Within DFT (r2SCAN), Ba2RhIr (space group Amm2) is found to have an interband ε2 (0.5 eV) of 18, an interband ε2 (0.75 eV) of 15, an interband ε2 (1 eV) of 13, an interband ε2 (1.25 eV) of 11, an interband ε2 (1.5 eV) of 12 and an interband ε2 (2 eV) of 18.
Within DFT (r2SCAN), Ir3TaCa2 (space group P63/mmc) is found to have an interband ε2 (0.5 eV) of 42, an interband ε2 (0.75 eV) of 30, an interband ε2 (1 eV) of 26, an interband ε2 (1.25 eV) of 35, an interband ε2 (1.5 eV) of 25 and an interband ε2 (2 eV) of 24.
Within DFT (r2SCAN), Rh4Fe3Mn (space group P4/mmm) is found to have an interband ε2 (3 eV) of 20 and an interband ε2 (5 eV) of 7.2.
NbZrCa2N4 (space group P2/m) was studied in DFT (r2SCAN), where its interband ε2 (3 eV) equals 9.0 and its interband ε2 (5 eV) equals 3.5.
Within DFT (r2SCAN), Ru4DyB4 (space group I41/acd) is found to have an interband ε2 (0.5 eV) of 35, an interband ε2 (0.75 eV) of 21, an interband ε2 (1 eV) of 29, an interband ε2 (1.25 eV) of 35, an interband ε2 (1.5 eV) of 31 and an interband ε2 (2 eV) of 28.
Ag2PdCa8 (space group C2/m) was studied in DFT (r2SCAN), where its interband ε2 (0.5 eV) equals 68, its interband ε2 (0.75 eV) equals 39, its interband ε2 (1 eV) equals 21, its interband ε2 (1.25 eV) equals 15, its interband ε2 (1.5 eV) equals 12 and its interband ε2 (2 eV) equals 6.4.
Within DFT (r2SCAN), MoOs3 (space group P63/mmc) is found to have an interband ε2 (3 eV) of 43 and an interband ε2 (5 eV) of 18.
Within r²SCAN+rVV10, CsAgCl3 (space group I4/mmm) is found to have an interband ε2 (0.5 eV) of 35, an interband ε2 (0.75 eV) of 16, an interband ε2 (1 eV) of 8.1, an interband ε2 (1.25 eV) of 3.3, an interband ε2 (1.5 eV) of 2.6 and an interband ε2 (2 eV) of 1.3.
AlY (space group Pbcm) was studied in DFT (r2SCAN), where its interband ε2 (3 eV) equals 12 and its interband ε2 (5 eV) equals 7.8.
Tl2Au2Rb (space group C2/m) was studied in DFT (r2SCAN), where its interband ε2 (0.5 eV) equals 29, its interband ε2 (0.75 eV) equals 34, its interband ε2 (1 eV) equals 26, its interband ε2 (1.25 eV) equals 20, its interband ε2 (1.5 eV) equals 17 and its interband ε2 (2 eV) equals 14.
HfCu2Al5 (space group I4/mmm) was studied in DFT (r2SCAN), where its interband ε2 (3 eV) equals 26 and its interband ε2 (5 eV) equals 7.9.
In3AuIr2Y3 (space group P-62m) was studied in DFT (r2SCAN), where its interband ε2 (0.5 eV) equals 42, its interband ε2 (0.75 eV) equals 27, its interband ε2 (1 eV) equals 30, its interband ε2 (1.25 eV) equals 25, its interband ε2 (1.5 eV) equals 25 and its interband ε2 (2 eV) equals 17.
Within DFT (r2SCAN), SnAg2Ca3 (space group P-3m1) is found to have an interband ε2 (3 eV) of 9.3 and an interband ε2 (5 eV) of 4.5.
Within DFT (r2SCAN), AgMg2La8 (space group C2/m) is found to have an interband ε2 (0.5 eV) of 100, an interband ε2 (0.75 eV) of 60, an interband ε2 (1 eV) of 44, an interband ε2 (1.25 eV) of 38, an interband ε2 (1.5 eV) of 33 and an interband ε2 (2 eV) of 21.
Within DFT (r2SCAN), MoTa (space group P4/nmm) is found to have an interband ε2 (3 eV) of 20 and an interband ε2 (5 eV) of 19.
Within DFT (r2SCAN), CuRhGe (space group P4/nmm) is found to have an interband ε2 (0.5 eV) of 15, an interband ε2 (0.75 eV) of 22, an interband ε2 (1 eV) of 22, an interband ε2 (1.25 eV) of 24, an interband ε2 (1.5 eV) of 26 and an interband ε2 (2 eV) of 28.
Pt5Nd (space group P6/mmm) was studied in DFT (r2SCAN), where its interband ε2 (3 eV) equals 14 and its interband ε2 (5 eV) equals 7.3.
Within DFT (r2SCAN), PtZr2Hf (space group P4/mmm) is found to have an interband ε2 (0.5 eV) of 74, an interband ε2 (0.75 eV) of 57, an interband ε2 (1 eV) of 39, an interband ε2 (1.25 eV) of 35, an interband ε2 (1.5 eV) of 34 and an interband ε2 (2 eV) of 26.
IrPd2Sb6 (space group P-31m) was studied in DFT (r2SCAN), where its interband ε2 (3 eV) equals 18 and its interband ε2 (5 eV) equals 6.6.
Within DFT (r2SCAN), SnGaAu4Sb2 (space group I4/mmm) is found to have an interband ε2 (0.5 eV) of 142, an interband ε2 (0.75 eV) of 49, an interband ε2 (1 eV) of 30, an interband ε2 (1.25 eV) of 29, an interband ε2 (1.5 eV) of 26 and an interband ε2 (2 eV) of 24.
Sn2IrZr6 (space group P-62m) was studied in DFT (r2SCAN), where its interband ε2 (3 eV) equals 13 and its interband ε2 (5 eV) equals 10.
Within DFT (r2SCAN), RuFeCrGe (space group F-43m) is found to have an interband ε2 (3 eV) of 29 and an interband ε2 (5 eV) of 11.
Within DFT (r2SCAN), filled skutterudite Ru4LaAs12 (space group Im-3) is found to have an interband ε2 (0.5 eV) of 17, an interband ε2 (0.75 eV) of 5.8, an interband ε2 (1 eV) of 6.4, an interband ε2 (1.25 eV) of 5.5, an interband ε2 (1.5 eV) of 4.0 and an interband ε2 (2 eV) of 14.
Zn3Au4Mg2 (space group C2/m) was studied in DFT (r2SCAN), where its interband ε2 (0.5 eV) equals 99, its interband ε2 (0.75 eV) equals 57, its interband ε2 (1 eV) equals 36, its interband ε2 (1.25 eV) equals 28, its interband ε2 (1.5 eV) equals 24 and its interband ε2 (2 eV) equals 14.
Y2GeSi2 (space group Immm) was studied in DFT (r2SCAN), where its interband ε2 (0.5 eV) equals 50, its interband ε2 (0.75 eV) equals 39, its interband ε2 (1 eV) equals 36, its interband ε2 (1.25 eV) equals 32, its interband ε2 (1.5 eV) equals 29 and its interband ε2 (2 eV) equals 22.
GaIr4Y4 (space group C2/m) was studied in DFT (r2SCAN), where its interband ε2 (0.5 eV) equals 60, its interband ε2 (0.75 eV) equals 40, its interband ε2 (1 eV) equals 33, its interband ε2 (1.25 eV) equals 29, its interband ε2 (1.5 eV) equals 27 and its interband ε2 (2 eV) equals 18.
Within DFT (r2SCAN), Sn2Au5Sr2 (space group C2/m) is found to have an interband ε2 (3 eV) of 8.3 and an interband ε2 (5 eV) of 4.8.
PtIrRh (space group P4/nmm) was studied in DFT (r2SCAN), where its interband ε2 (3 eV) equals 14 and its interband ε2 (5 eV) equals 4.3.
GaCu3Sc2 (space group R-3m) was studied in DFT (r2SCAN), where its interband ε2 (3 eV) equals 9.2 and its interband ε2 (5 eV) equals 9.7.
Within DFT (r2SCAN), Y4Ru3Cu (space group P4/mmm) is found to have an interband ε2 (0.5 eV) of 82, an interband ε2 (0.75 eV) of 48, an interband ε2 (1 eV) of 30, an interband ε2 (1.25 eV) of 22, an interband ε2 (1.5 eV) of 18 and an interband ε2 (2 eV) of 16.
Zn2Zr5 (space group C2/c) was studied in DFT (r2SCAN), where its interband ε2 (3 eV) equals 17 and its interband ε2 (5 eV) equals 6.6.
Within DFT (r2SCAN), Al2V4CN (space group P-3m1) is found to have an interband ε2 (0.5 eV) of 49, an interband ε2 (0.75 eV) of 29, an interband ε2 (1 eV) of 25, an interband ε2 (1.25 eV) of 22, an interband ε2 (1.5 eV) of 18 and an interband ε2 (2 eV) of 13.